DFT results

| formula | symmetry | case | functional | remark | result |
|---|---|---|---|---|---|
| bare Al(111) | - | surface Al atom (bonded to 9 Al, and to Hf of the adsorbate; 0.1 Å above the adsorbate-free surface's top heavy atom; one of 2 alike) beside intact adsorbed Hf(NMe2)4, coverage 0.91 per nm² | RPBE ΔSCF on r2SCAN+rVV10 geometries | its lab check passed, but had no case like this | binding energy of the Al 2p3/2 photoemission line (zero at the Fermi level, calibrated using one measured line) 72.47 eV; Al 2p3/2 BE shift from the substrate signal -0.18 eV |
| amorphous SiO2 surface bearing 4.1 OH per square nanometer | - | etch step (*O)3SiF + CF2(g) → (*O)2SiF-CF2-*O (CF2 inserting into the Si-O back bond), at a site with one Si that starts bonded to F at 1.56, O at 1.61, O at 1.62 and O at 1.63 Å, whose 1.61 Å bond breaks, 1.45 nm² cell | HSE06-D3(BJ)//r2SCAN+rVV10 with a ωB97M-V cluster correction | r2SCAN+rVV10 missed its lab check on barriers; one patch of a glass that a learned potential made; one site of one small amorphous model; the surface is metastable, as it has a lower form | barrier height ΔE‡ above the adsorbed pre-reaction complex 0.79 eV; barrier height relative to the separated reactants 0.41 eV; reverse barrier 0.85 eV |
| the gas-phase reaction SnCl3(O2CH) → SnCl3 + O2CH | - | - | ωB97M(2)//PBE0-D3(BJ) | not checked against measurements | BDE_298 362.4 kJ/mol |
| CaCu5-type YCu5 | P6/mmm | (10-11) top surface, current in that plane and perpendicular to [-12-10], single crystal with fully diffuse surfaces | r2SCAN + a Boltzmann size-effect model | not checked against measurements; its bulk resistivity comes from a calculation that missed its lab check | resistivity of a 5 nm wide square wire at 295 K 32.4 uOhm cm; resistivity of a 10 nm wide square wire at 295 K 20.2 uOhm cm; resistivity of a 20 nm wide square wire at 295 K 14.2 uOhm cm |
| amorphous In-Ga-O with In:Ga = 3:1 | - | O atom (neighbours Ga at 1.88 Å (which has 4 O), In at 2.06 Å (6 O), In at 2.10 Å (5 O)), pristine structure from quench run 4 | r2SCAN | not checked against measurements; a learned potential made the glass | initial-state chemical shift of the O 1s binding energy from its mean in the defect-free film 0.34 eV |
| scission of chemisorbed C2H5 into adsorbed C2H4 and adsorbed H on CsCl-type RuSi(110) with Ru/Si termination | - | - | r2SCAN+rVV10//rev-vdW-DF2 | the same calculation in rev-vdW-DF2 missed its lab check | forward activation barrier from the adsorbed reactant 0.77 eV |
| bare cubic TaN(100), distorted | - | reaction MoO2Cl2 → MoOCl2* + O*, 1.54 nm² surface unit cell, gas-phase pressure of 10 Pa | transition-state theory on optB88-vdW//r2SCAN+rVV10 | r2SCAN+rVV10 missed its lab check on sticking probabilities; a higher saddle may lie on the way; a structure isn't fully relaxed; its electronic state is in doubt; other bonds change too; the ideal slab's distortion is peculiar to this cell; the product can fall back, so it assumes a further step that takes 1 s; the product is barely a minimum; the saddle may be that of another motion; with estimated vibrations | log10 of the site-normalised net rate (s⁻¹) at 150 °C, parallel reactions not considered -13.1; log10 of the site-normalised net rate (s⁻¹) at 250 °C, parallel reactions not considered -10.6; log10 of the site-normalised net rate (s⁻¹) at 350 °C, parallel reactions not considered -8.8; log10 of the site-normalised net rate (s⁻¹) at 450 °C, parallel reactions not considered -7.5 |
| NFBr⁺ + Br + 2e⁻ channel in electron ionization of gaseous NFBr2 | - | - | CCSD(T)//ωB97X-D3(BJ) | not checked against measurements | thermodynamic threshold energy at 0 K 11.46 eV |